First-principles data

compound, case, method, remark, mean F-Mo ICOHP (added F bonded to 1 Mo) [eV], mean F-Mo bond order ICOBI (added F bonded to 1 Mo)
initially clean (010) facet of α-phase MoO3 with HF adsorbed to a surface density of 5.4 × 10¹⁴ molecules/cm², 1.29 nm² cell, r2SCAN+rVV10, "a rebuilt layer, which a real surface needn't reach; from a provisional projection; the slab may be too thin", -5.37, 0.68